Simulation summary

| formula | space group | case | functional | remark | result | experiment |
|---|---|---|---|---|---|---|
| α-NaAlO2 | R-3m | +2.4% biaxial strain in the (0001) plane | DFT (PBE) | - | direction-averaged optical dielectric constant 3.030; polarization-averaged long-wavelength refractive index 1.741; optical birefringence (extraordinary minus ordinary) -0.087 | unstrained NaAlO2 (Pna21): refractive index 1.566 (at 589 nm) |
| BiGaS3 | R3c | on the lattice of BiInS3 | DFT (PBEsol) | doubtful | direction-averaged optical dielectric constant 12.30; polarization-averaged long-wavelength refractive index 3.507 | - |
| monoclinic PtPdF8 | No. 5 | - | DFT (PBE) | doubtful | direction-averaged optical dielectric constant 6.563; polarization-averaged long-wavelength refractive index 2.562 | - |
| matlockite-type lanthanum oxychloride | - | - | PBE+D3(BJ) | - | direction-averaged optical dielectric constant 4.288; polarization-averaged long-wavelength refractive index 2.071; optical birefringence (extraordinary minus ordinary) -0.060 | - |